- LiBa4Ir3N6 (space group Im-3m): hybrid DFT (HSE06) calculated band gap 2.16 eV
- Na5C8S2 (001) (space group No. 44), alternate slab termination: DFT (r2SCAN) surface energy 0.22 J/m2
- Pb2GeTeSe2 (space group No. 156), temperature: 600, bands: hse06, doping: 19: Boltzmann transport in two models of scattering (r2SCAN's bands fitted to HSE06's, with spin-orbit coupling) two-signed Seebeck coefficient at 600 K -22 μV/K
- Ba2CoB6O12 (space group R-3): PBEsol+U highest vibration at Γ, without the longitudinal shift 1509 cm⁻¹, share of the strongest infrared line in the strength of all 41 %, strength of the strongest infrared line 7040 km/mol per formula unit, strength per volume of all the infrared lines 72.76 km/mol per Å³
- K2MgGeO4 (space group No. 29): hybrid DFT (HSE06) calculated least direct gap 5.35 eV, density 3.19 g/cm³, energy above competing phases -17 meV/atom
- RuB (space group P-6m2): DFT (r2SCAN) formation energy -0.36 eV/atom
- YAg2Zn2V3O12 (space group No. 142): DFT (r2SCAN) shear modulus 41 GPa, Young's modulus 110 GPa
- TlAgZn2As2S6 (space group No. 121): DFT (r2SCAN) density 4.67 g/cm³, energy above competing phases 44 meV/atom, cohesive energy 3.07 eV/atom
- strontium gold telluride (Sr2AuTe) (space group No. 166): r2SCAN+rVV10 formation energy -1.26 eV/atom
- Mo2IrB6 (space group Cmcm): DFT (r2SCAN) reflectance at 58.4 nm by TDDFT 40.1 %, reflectance at 30.4 nm by TDDFT 1.33 %, depth of absorption at 58.4 nm by TDDFT 6.0 nm, depth of absorption at 30.4 nm by TDDFT 13.6 nm
- calcium tantalum nitride (Ca3Ta2N4) (space group No. 164): DFT-PBEsol bulk modulus 126 GPa
- manganese iron germanide (MnFeGe2) (space group No. 4): DFT (r2SCAN) magnetic moment 1.19 μB/atom